Calculated properties

Task: estimate the r2SCAN+U and HSE06 result for BiMgMnO6 (space group P-1).
Answer: static permittivity 33

Task: estimate the DFT-r2SCAN result for Li8PtO6 (space group R-3).
Answer: static permittivity 10

Task: estimate the DFT-r2SCAN result for ZnBaSi$_{3}$O$_{8}$ (space group P$\bar{1}$, no. 2).
Answer: static permittivity 7
In experiments on ZnBaSi3O8 (plagioclase type, P21/c), the static permittivity is 6.6 (ceramic, microwave, 15.4 GHz).

Q: What does DFT-r2SCAN give for MoMgCa$_{2}$O$_{6}$ (space group C2/m, no. 12)?
A: The static permittivity is 31.